DFT results

In4AlN5 (space group #160) was studied in optPBE-vdW, where its lowest optical phonon at the zone centre (negative if imaginary) equals 54.12 cm⁻¹.
CsAuZrF6 (space group #5) was studied in PBEsol, where its lowest optical phonon at the zone centre (negative if imaginary) equals -157.8 cm⁻¹, its mean electronic relative permittivity equals 2.293 and its long-wavelength refractive index (mean over directions) equals 1.514.
Within r²SCAN+rVV10, Ti2Mo2Se5Te3 (space group #156) (+1% (0001) biaxial strain) is found to have a lowest optical phonon at the zone centre (negative if imaginary) of 13.65 cm⁻¹.
Within SevenNet-l3i5 (machine-learned potential), ZrGeO4 (space group I-4m2) is found to have a lowest optical phonon at the zone centre (negative if imaginary) of 122.1 cm⁻¹.